First-principles data

F at the coincidence interface of Ir(111) with N-terminated wurtzite AlN(000-1), one solute atom per 0.77 nm², matched at 4:3 surface cells, rotated by 30°, AlN strained by 1% and 1%
functional: r²SCAN
remark: not checked against measurements; an idealized interface, with no sites tried inside the AlN; a lower, rearranged form isn't counted; a lower, rearranged form on a fracture surface isn't counted; the fracture surfaces are metastable
free-surface segregation energy from a substitutional site in bulk Ir (negative if bound) (solute on the Ir fracture surface): -5.02 eV

P-segregated Ir(111)/TiN(001) coincidence interface, one solute atom per 1.02 nm², matched at 16:11 surface cells, rotated by 4.3°, TiN strained by 3.6% and 0.3%
functional: r²SCAN
remark: not checked against measurements; an idealized interface, with no sites tried inside the TiN
free-surface segregation energy from a substitutional site in bulk Ir (negative if bound) (solute on the TiN fracture surface): -1.39 eV